* PbHgSe2 [R3m]: PBE+D3(BJ) (remark: doubtful) mean electronic dielectric constant ε_∞ 11.68, directionally averaged long-wavelength refractive index 3.417
* PbSnO3 [P4mm]: LDA mean electronic dielectric constant ε_∞ 5.950
* K3BaSe2Cl [P4/mmm]: PBEsol (remark: doubtful) mean electronic dielectric constant ε_∞ 3.754, directionally averaged long-wavelength refractive index 1.938
* Cs3Cl2Br [P-3m1]: PBEsol mean electronic dielectric constant ε_∞ 2.846, directionally averaged long-wavelength refractive index 1.687, optical birefringence (extraordinary minus ordinary) -0.003